We ran r²SCAN on Pt4Ni3 (space group I4/mmm, no. 139) and found that its density ρ is 16.88 g/cc, its ΔE vs. competing phases is 1 meV atom⁻¹, its cohesive energy of the solid is 5.37 eV per atom and its N(EF) is 0.85 per eV per atom.

When Li4GeO4 (space group Cmcm, no. 63) is calculated with the study of doping limits (r2SCAN, against HSE06's band edges), the E_CBM − E_pin for n-type doping is 1.48 eV, the p-type pinning level E_pin − E_VBM is 0.95 eV and the lower of the two doping limits, each measured into the gap from its band edge is 0.95 eV.

We ran r²SCAN on the NbLi8O6 (0 0 1) surface (space group P-1, no. 2) and found that its surface energy is 0.47 J/m2.

When SrCaCoP2O8 (space group P-1, no. 2) is calculated with r2SCAN+U, the maximum atomic magnetic moment μ_max is 2.58 Bohr magnetons, the saturation magnetization is 0.00 T and the energy of the lowest non-ferromagnetic order relative to the ferromagnetic state is -2 meV per magnetic atom.

When the SnPd2Lu2 (1 0 0) surface (space group P4/mbm, no. 127) is calculated with r²SCAN, the work function Φ is 3.37 eV.

We ran r2SCAN+rVV10 on KSn(SO4)F (space group P-1) and found that its effective mass of electrons is 1.12 m₀.

We ran r²SCAN on Sc15VC8 (space group P3m1) and found that its cell volume per atom is 17.5 A^3/atom.

When iron in an interstitial position (Fe(i)) in Zn2Mo3N (space group P4_132, no. 213) is calculated with r²SCAN, the binding energy of a single interstitial Fe atom is -4.10 eV, the ΔV on adding one Fe atom is 15.8 Å³ and the net spin moment change of the simulation cell after inserting one iron atom is 2.19 Bohr magnetons.

We ran GGA-PBEsol on CuTi2Sb3 (space group P-4m2, no. 115) and found that its E_f is -0.35 eV per atom.

We ran Boltzmann equation in PET-MAD, on a structure that the potential relaxed and DFT didn't on CdBa2As2 (space group Cmc2_1, no. 36) (temperature: 300) and found that its mean lattice thermal conductivity κL at 300 K (BTE, machine learning potential) is 1.16 W/(m·K), its largest principal value of the lattice thermal conductivity tensor at 300 K (machine learning interatomic potential, phonon BTE) is 1.60 W/(m·K), its lattice thermal conductivity along the least conductive direction at 300 K (BTE, machine-learned potential) is 0.80 W/(m·K), its max-to-min anisotropy ratio of the phonon thermal conductivity at 300 K from BTE calculations with a machine-learned force field is 2.00, its isotopically pure mean κL at 300 K (MLIP, BTE) is 1.16 W/(m·K) and its MLIP-BTE average phonon linewidth normalized by frequency at 300 K is 2.70 %.

We ran HSE06 on HfAg2Ba2Se5 (space group C2/m, no. 12) and found that its theoretical smallest direct gap is 1.33 eV, its theoretical band gap with SOC is 0.93 eV, its density ρ is 6.54 g/cc and its ΔE vs. competing phases is 30 meV atom⁻¹.

When Ba4Au7AlF32 (space group P1) is calculated with r²SCAN, the density ρ is 5.93 g/cc, the ΔE vs. competing phases is 22 meV atom⁻¹ and the cohesive energy of the solid is 3.77 eV per atom.

We ran r²SCAN on the (111) surface of CaLaGa3O7 (space group Cmm2) and found that its surface energy is 1.15 J/m2.

We ran r²SCAN on the (11-20) surface of rhombohedral LaGaO3 (space group R-3c) and found that its surface energy is 1.19 J/m2.

We ran HSE06 on Zn4RbP3 (space group P4/mmm, no. 123) and found that its theoretical band gap Eg is 0.99 eV.

When AgC3ON3 (space group Pbca, no. 61) is calculated with r²SCAN, the K0 is 20 GPa.

We ran r2SCAN (on a learned potential's structures, which DFT didn't relax again where its forces were small, with any size correction from that potential's own relaxations) on InNaSi2O6 clinopyroxene and found that its copper interstitial migration energy along the most favorable pathway is 0.917 eV.

When the PbPd3 (1 1 1) surface (space group Pm-3m, no. 221) is calculated with r²SCAN, the surface energy is 1.12 J/m2.

When NdSbSe (space group P4/nmm, no. 129) is calculated with r2SCAN+rVV10, the K0 is 73 GPa.

We ran a fit to the RPA's screening (on r2SCAN's bands) on Bi2Ca2Se5 (space group P-3m1, no. 164) and found that its screening wave vector is 1.21 Å⁻¹.

We ran r²SCAN on interstitial N in Pt5In (space group Cmmm) and found that its binding energy of a single interstitial N atom is -2.01 eV, its ΔV on adding one N atom is 11.7 Å³ and its net spin moment change of the simulation cell after inserting one nitrogen atom is 0.00 Bohr magnetons.

We ran r²SCAN on the Nb2ThN4 (1 3 0) surface (space group Cmcm, no. 63) and found that its work function Φ is 2.09 eV.

We ran r2SCAN+rVV10 on Ni3GeTe2 (space group P6_3/mmc, no. 194) and found that its shear modulus is 23 GPa and its Young's modulus (Y) is 62 GPa.

When the (101) surface of Fe3Pd2 (space group I4/mmm) is calculated with r²SCAN, the surface energy is 2.01 J/m2.